DFT results

1. ordered Cd₀.₂₅Zn₀.₇₅Se in #115, -1.5% equibiaxial strain in (110): CHGNet 0.3.0 (machine-learned potential) lowest optical phonon at the zone centre (negative if imaginary) 22.57 cm⁻¹
2. Mg₂Ta₂O₇ in #227: GGA-PBEsol lowest optical phonon at the zone centre (negative if imaginary) -123.0 cm⁻¹, mean electronic relative permittivity 5.052, long-wavelength refractive index (mean over directions) 2.248, birefringence (extraordinary less ordinary index) 0.000
3. Mg2CdZnO4 in I-42m: AM05 lowest optical phonon at the zone centre (negative if imaginary) 124.9 cm⁻¹
4. MgAgZn₂ in #123: HISS lowest optical phonon at the zone centre (negative if imaginary) 99.31 cm⁻¹
5. HfTi₂Zn in #123: GGA-PBEsol lowest optical phonon at the zone centre (negative if imaginary) 111.9 cm⁻¹, resistivity from phonons at 300 K (in the basal plane) 36.34 μΩ cm, resistivity from phonons at 300 K (along c) 82.38 μΩ cm, electron-phonon coupling constant λ 0.622, electrons' mean free path at 300 K 2.324 nm
6. Ta₃Ir₅ in #38, P = 12 GPa: PET-MAD-S 1.6 (machine-learned potential) lowest optical phonon at the zone centre (negative if imaginary) 85.44 cm⁻¹
7. BaCN₂ in #166: r²SCAN lowest optical phonon at the zone centre (negative if imaginary) 161.2 cm⁻¹
8. SrCd₄ in #139, keeping the SrIn₄ lattice: PET-MAD-S 1.6 (machine-learned potential) lowest optical phonon at the zone centre (negative if imaginary) 36.34 cm⁻¹
9. Co₂CrS₄ in #111: rVV10 lowest optical phonon at the zone centre (negative if imaginary) 115.3 cm⁻¹
10. rhombohedral Ca₃SiO₅, uniaxial strain ε = +1% along [0001]: r²SCAN lowest optical phonon at the zone centre (negative if imaginary) 71.18 cm⁻¹, mean electronic relative permittivity 3.033, long-wavelength refractive index (mean over directions) 1.741, birefringence (extraordinary less ordinary index) 0.003 [expt.: unstrained Ca3SiO5 (hatrurite, R3m): size of the birefringence = 0.006 (at 589 nm, approximate value, natural mineral); unstrained Ca3SiO5 (hexagonal, R3m): refractive index = 1.716 (at 589 nm, along c)]
11. CdSnSb2 in I-42d: PET-MAD-S 1.6+D3(BJ) (machine-learned potential) lowest optical phonon at the zone centre (negative if imaginary) 36.13 cm⁻¹
12. Ti₃Co₂Cu in #123, -1.5% equibiaxial strain in (001): EAM (force field) lowest optical phonon at the zone centre (negative if imaginary) 125.9 cm⁻¹